compound, system, functional, remark, energy of the heaped or upright form less the flat-lying form [eV]
adsorbed antimony cluster of 3 atoms on clean RuAl(110), before reaction with the surface, r²SCAN+rVV10, this method missed its lab check; the program warned about an electronic state; the slab's magnetism may be an artefact, 2.79
a 6-atom Bi cluster on Al(111), unreacted with the surface, PBEsol, the same calculation in r2SCAN+rVV10 missed its lab check, 0.65
adsorbed bismuth cluster of 4 atoms on clean TiC(100), before reaction with the surface, RPBE, the same calculation in r2SCAN+rVV10 missed its lab check, 0.83
a 2-atom Re cluster on monolayer MoTe2, unreacted with the surface, r²SCAN+rVV10, this method missed its lab check; rests on an intact structure that is metastable against reacting with the surface, -0.62
"Ta_5/SiO₂(101) (α-cristobalite, 2.4 OSiMe3 nm⁻², 2.4 OH nm⁻²)", before reaction with the surface, PBEsol, "the same calculation in r2SCAN+rVV10 missed its lab check; may include a change of the surface itself; an atom lies within the surface; the two forms lie at unlike depths, so it's no preference of shape; rests on an intact structure that is metastable against reacting with the surface; the flat form isn't level", -2.54
6-atom nickel cluster on the (111) surface of iridium, before reaction with the surface, RPBE, the same calculation in r2SCAN+rVV10 missed its lab check; the program warned about an electronic state, 0.80
5-atom tantalum cluster on the (111) surface of platinum, before reaction with the surface, RPBE, the same calculation in r2SCAN+rVV10 missed its lab check; rests on an intact structure that is metastable against reacting with the surface, 0.38
a 6-atom Ta cluster on bare ZrN(100), unreacted with the surface, r²SCAN+rVV10, "this method missed its lab check; a larger cell may hold a lower, longer shape; the program warned about an electronic state", 1.04
Nb_4 on unpassivated Ge(100) p(2×2) (buckled-dimer reconstruction), before reaction with the surface, r²SCAN+rVV10, this method missed its lab check; an atom lies within the surface; may include a change of the surface itself; the flat form isn't level, 1.47
Rh_2 on clean monoclinic WO₃(001), before reaction with the surface, HSE06+D3(BJ)//r²SCAN+rVV10, the same calculation in r2SCAN+rVV10 missed its lab check; an atom lies within the surface; the program warned about an electronic state, 0.26
cluster of 3 zinc atoms on the otherwise adsorbate-free (110) face of rutile TiO₂, before reaction with the surface, PBEsol, the same calculation in r2SCAN+rVV10 missed its lab check; depends on the slab's thickness; the flat form isn't level, 1.41
a 2-atom Ag cluster on monolayer MoSe2, unreacted with the surface, r²SCAN+rVV10, this method missed its lab check, 0.12
adsorbed iron cluster of 4 atoms on clean GaN(101̄0), before reaction with the surface, PBEsol, the same calculation in r2SCAN+rVV10 missed its lab check; rests on an intact structure that is metastable against reacting with the surface; the flat form isn't level, 0.13
Zn_5 on unpassivated Si(100) p(2×2) (buckled-dimer reconstruction), before reaction with the surface, rev-vdW-DF2, the same calculation in r2SCAN+rVV10 missed its lab check, 0.52
a 5-atom Pd cluster on bare wurtzite ZnO(10-10), unreacted with the surface, PBEsol, the same calculation in r2SCAN+rVV10 missed its lab check; the flat form isn't level, -0.06
"Zn cluster with 6 atoms on θ-TaN(0001), the next N sites being fully occupied by NH", before reaction with the surface, PBEsol, the same calculation in r2SCAN+rVV10 missed its lab check; an idealized termination, -1.36
"a 3-atom Re cluster on hydroxylated α-Al2O3(0001), with 15.3 bridging OH per nm²", unreacted with the surface, r²SCAN+rVV10, this method missed its lab check; may include a change of the surface itself; the flat form isn't level, -0.83
cluster of 3 Re atoms on a single layer of 1T-PtSe₂, before reaction with the surface, PBEsol, the same calculation in r2SCAN+rVV10 missed its lab check; rests on an intact structure that is metastable against reacting with the surface; the flat form isn't level, -0.96
a 4-atom Re cluster on bare β-Si3N4(0001), unreacted with the surface, rev-vdW-DF2, "the same calculation in r2SCAN+rVV10 missed its lab check; the surface is metastable, as it has a lower form; the flat form isn't level", -1.23
Re_3 on clean monoclinic HfO₂(1̄11), before reaction with the surface, rev-vdW-DF2, the same calculation in r2SCAN+rVV10 missed its lab check; rests on an intact structure that is metastable against reacting with the surface; the flat form isn't level, 0.26
adsorbed iron cluster of 5 atoms on clean RuO₂(110), before reaction with the surface, RPBE, the same calculation in r2SCAN+rVV10 missed its lab check; rests on an intact structure that is metastable against reacting with the surface; the slab's magnetism may be an artefact, -0.33
In_3 adsorbed on the (2×1) O/W(110) surface with 0.50 ML O in triply coordinated sites, before reaction with the surface, RPBE, the same calculation in r2SCAN+rVV10 missed its lab check, 0.52
cluster of 6 Nb atoms on a single layer of 1T-HfS₂, before reaction with the surface, rev-vdW-DF2, the same calculation in r2SCAN+rVV10 missed its lab check; rests on an intact structure that is metastable against reacting with the surface, -0.91
adsorbed magnesium cluster of 6 atoms on clean MgO(100), before reaction with the surface, r²SCAN+rVV10, "this method missed its lab check; a larger cell may hold a lower, longer shape", 0.23